{"formula": "α-cristobalite SiO2(101) surface with 2.4 OSi(CH3)3 and 2.4 OH groups per nm²", "case": "surface Si atom (bonded to O and 2 C, and to O of the adsorbate; 1.2 Å below the adsorbate-free surface's top heavy atom) beside reacted O2 (turned into CH3O2 (with CH3 from the slab, on Si)), adsorption density 0.61 nm⁻²", "xc": "PBEsol ΔSCF on r²SCAN+rVV10 geometries", "remark": "its lab check passed, but had no case like this; one of several forms of this termination; other products may be lower", "Si 2p3/2 XPS peak position on a binding-energy scale zeroed at the adsorbate-free surface's vacuum level and calibrated with one measured line [eV]": 106.52, "Si 2p3/2 binding energy shift relative to the substrate peak [eV]": -1.06}
{"formula": "clean Si(100)-p(2×2) with buckled dimers", "case": "Si atom (in C3H9Si; bonded to 3 C, and to Si of the surface) of reacted SiMe3(OH) (split into C3H9Si (on Si) and OH (on Si)), adsorption density 0.85 nm⁻²", "xc": "PBEsol ΔSCF on r²SCAN+rVV10 geometries", "remark": "its lab check passed, but had no case like this; other products may be lower", "Si 2p3/2 XPS peak position on a binding-energy scale zeroed at the adsorbate-free surface's vacuum level and calibrated with one measured line [eV]": 104.83, "Si 2p3/2 binding energy shift relative to the substrate peak [eV]": 0.49}
{"formula": "a-Si3N4 with 4.3 NH2/nm² and 4.3 NH/nm²", "case": "surface Si atom (bonded to 4 N, and to N of the adsorbate; 1.7 Å below the adsorbate-free surface's top heavy atom) beside intact adsorbed NH3, adsorption density 0.86 nm⁻²", "xc": "PBEsol ΔSCF on r²SCAN+rVV10 geometries", "remark": "its lab check passed, but had no case like this; one small patch, and a learned potential made the glass; the surface is metastable, as it has a lower form", "Si 2p3/2 XPS peak position on a binding-energy scale zeroed at the adsorbate-free surface's vacuum level and calibrated with one measured line [eV]": 105.37, "Si 2p3/2 binding energy shift relative to the substrate peak [eV]": 0.27}
{"formula": "pristine NiSi(010) in the Pnma setting with b as the smallest lattice parameter", "case": "Si atom (bonded to 3 H and Cl, and to Si of the surface) of intact adsorbed SiH3Cl, adsorption density 0.89 nm⁻²", "xc": "PBEsol ΔSCF on r²SCAN+rVV10 geometries", "remark": "its lab check passed, but had no case like this; the thin slab distorts; the surface is metastable, as it has a lower form; partly dissociated, with a bond stretched by over 18%; at best metastable, as a reacted form is lower", "EB(Si 2p3/2) (EF = 0, calibrated to one experimental line) [eV]": 100.18, "Si 2p3/2 binding energy shift relative to the substrate peak [eV]": 0.41}